1. vanadium carbide V3C, film, in (100) orientation,, thickness ≈ 8 Å: PBEsol magnetization M 0.2 μ_B/atom
2. MgInVCl6 (P312), (11-20) surface, 12.6 Å film: HSE06 magnetization M 0.2 μ_B/atom
3. tetragonal NpOSe (P4/nmm, tetragonal): PBEsol+SOC magnetization M 0.9 μ_B/atom
4. orthorhombic UAu2Al2 intermetallic (Cmme, orthorhombic): rVV10 (remark: not the ground state) magnetization M 0.5 μ_B/atom
5. trigonal manganese cobalt oxide Mn2CoO6 (P-31m, trigonal), nanosheet, 1L: HSE06+D3(BJ) magnetization M 0.8 μ_B/atom
6. ThCr2Si2-type GdIr2Si2: v2-sregTM (remark: not the ground state) magnetization M 1.4 μ_B/atom
7. tetragonal barium gadolinium palladium oxide BaGd2PdO5(101) slab (P4/mbm, tetragonal), d_slab = 8.7 Å: HSE03 magnetization M 1.6 μ_B/atom
8. cubic manganese iron germanide MnFe2Ge(110) slab (F-43m, cubic), d_slab = 4.0 Å: PBEsol+SOC magnetization M 1.9 μ_B/atom
9. monoclinic tin vanadium platinum sulfide SnVPtS6 (Cm, monoclinic): r²SCAN+rVV10 magnetization M 0.1 μ_B/atom
10. cubic Rh2NiSn intermetallic (Fm-3m, cubic), (110) facet, d_slab = 6.5 Å: HSE06 magnetization M 0.5 μ_B/atom
11. Mn2FeAl3 (P4/mmm), (110) surface, 4.0 Å film: HSE06 magnetization M 1.6 μ_B/atom
12. monoclinic LiO6RuScTi (P2_1, monoclinic): PBEsol magnetization M 0.2 μ_B/atom
13. orthorhombic hafnium vanadium tin oxide HfVSn2O8 (Immm, orthorhombic): HSE06 magnetization M 0.1 μ_B/atom
14. tetragonal WCo2Pt intermetallic (I-4m2, tetragonal), (100) facet, d_slab = 5.5 Å: r²SCAN+rVV10 magnetization M 0.8 μ_B/atom
15. tetragonal CoPt2Rh12 intermetallic (I4/m, tetragonal): HSE12s magnetization M 1.4 μ_B/atom
16. Cr2Rh5 intermetallic, film, in (001) orientation,, t_film ≈ 10 Å, surface ∥ parent {11-23}_hex: rev-vdW-DF2 magnetization M 0.2 μ_B/atom
17. BaSrIrBiO6 (P1): HSEsol magnetization M 0.2 μ_B/atom
18. orthorhombic Ni6Co3Cu2Al intermetallic (Immm, orthorhombic): OFR2 magnetization M 0.6 μ_B/atom
19. tetragonal Sc5MnCu4 intermetallic (P4/mmm, tetragonal), (110) facet, d_slab = 4.5 Å: PBEsol (remark: doubtful) magnetization M 0.2 μ_B/atom
20. trigonal PdNi intermetallic (P3m1, trigonal), (11-20) facet, d_slab = 6.6 Å: PBEsol magnetization M 0.5 μ_B/atom
21. CrRh2, (10-10) film, about 12 Å thick: r2SCAN (remark: doubtful) magnetization M 0.7 μ_B/atom
22. γ-manganese(IV) oxide (C2/m, monoclinic): HSE06 (remark: not the ground state) magnetization M 1.0 μ_B/atom
23. MnIr5, (010) film, about 11 Å thick: r2SCAN magnetization M 0.4 μ_B/atom
24. rhombohedral lithium iron lead oxide LiFePb2O6 (R3, rhombohedral): r2SCAN (remark: doubtful: the run may have ended in a false, metastable or unconverged electronic or spin state) magnetization M 0.1 μ_B/atom